## Si vacancy with added 2 H near the interface of pseudomorphic Si0.5Ge0.5 on Si(001), Si side of interface 1, d = 3.4 Å
HISS results
remark: one site in one model; shallow levels aren't counted
stable charge with the Fermi level at the VBM of Si0.5Ge0.5: 0.00 e
stable charge with the Fermi level at the CBM of Si0.5Ge0.5: -1 e

## thermal ALD of Ir on Ir(100) from Ir(C2H4)2Cp, then NH3, doses: 10 Pa for 2 s then 100 Pa for 10 s, with 5 s purges
a mean-field microkinetic model on rev-vdW-DF2 (worse than guessing on published processes) results
remark: this model missed its lab check; the model has no sink for the precursor's carbon, so any that stays limits growth; no sign that the precursor is stable; rests on which adsorbates are assumed to crowd each other; the precursor may go on decomposing, so the real window may end far lower; the film may be impure
highest temperature of the ALD window (scanned from 50 to 400 °C): 400 °C